DFT results

| formula | space group | case | functional | remark | result | experiment |
|---|---|---|---|---|---|---|
| Te | R-3 | (02-21) surface, ending in Te over Te, from the bulk band edges | r²SCAN+rVV10 | - | valence band maximum below the vacuum level 5.0 eV | Te (P3121): ionisation energy 4.9 eV (photoemission threshold) |
| A15 GaNb₃ (110) surface | Pm3̄n | outermost layer a half layer of Ga, subsurface Nb | r2SCAN meta-GGA | - | mean in-plane tensile surface stress 2.2 N/m | - |
| strontium scandium oxide (Sr₃Sc₂O₆) | I4/mmm | (101)-oriented surface, outermost layer ScO, subsurface O | r2SCAN meta-GGA | - | mean in-plane tensile surface stress 1.7 N/m | - |
| MgZnSe2 | Cm | Mg on Zn's site, site 2a at 0.49 0 0.49, in the growth that favours it most | r²SCAN+rVV10 with HSE06 band edges | - | defect formation enthalpy with the Fermi energy at midgap 0.04 eV | - |
| Cd3ZnTe4 | P-43m | Al on Zn's site, in the growth that favours it most | r²SCAN+rVV10 with HSE06 band edges | - | ΔEf(q = +1) with the Fermi energy at the VBM -0.96 eV; ΔEf(q = 0) with the Fermi energy at the VBM 0.74 eV | - |
| stibnite (antimony trisulfide) | - | vacancy on the Sb sublattice (V_{Sb}), growth environment most conducive to this defect, lattice site 4c (0.03, 0.25, 0.17) | r²SCAN+rVV10 with HSE06 band edges | further charges may be stable | defect formation enthalpy with the Fermi energy at midgap 0.41 eV | - |
| strontium magnesium arsenide (SrMg₂As₂) | P3̄m1 | vacancy on the Sr sublattice (V_{Sr}) | r²SCAN+rVV10 with HSE06 band edges | - | (0/-) thermodynamic transition level above the valence band edge 0.05 eV; (0/-) thermodynamic transition level below the conduction band edge 1.90 eV; (-/2-) thermodynamic transition level above the valence band edge 0.20 eV; (-/2-) thermodynamic transition level below the conduction band edge 1.75 eV | - |
| lithium tantalum oxide (Li₈Ta₂O₉) | P1̄ | Cl atom occupying an O lattice site (Cl_{O}), Wyckoff 2i, x = 0.42, y = 0.36, z = 0.06, growth conditions giving the defect its lowest formation energy | r²SCAN with HSE06 band edges | further charges may be stable | ΔEf(q = +1) with the Fermi energy at the VBM -2.24 eV; ΔEf(q = 0) with the Fermi energy at the VBM 2.29 eV | - |
| thorium nitride iodide | P4/nmm | native N interstitial (Nᵢ) | r²SCAN+rVV10 with HSE06 band edges | - | (-/3-) thermodynamic transition level above the valence band edge 3.35 eV; (-/3-) thermodynamic transition level below the conduction band edge 0.36 eV | - |
| CuSeO₄·5H₂O (011̄) surface | P1̄ | outermost layer O (out of O₂H), subsurface H, OH, OH (out of O₂H) and OH | r²SCAN+rVV10 | - | μ_loc (topmost Cu atoms) 0.74 Bohr magnetons | - |
| CoSi2 | Fm-3m | Ta migration by the vacancy mechanism, fluorite-type, on Co's site, paired with a vacancy of Co | r2SCAN meta-GGA | - | E_mig for 3D diffusion 2.75 eV; highest TS energy among impurity hops 2.26 eV | - |
| SrCuSe₂O₆ (100) surface | C2/c | outermost layer O, subsurface Se | r2SCAN meta-GGA | - | μ_loc (topmost Cu atoms) 0.66 Bohr magnetons | - |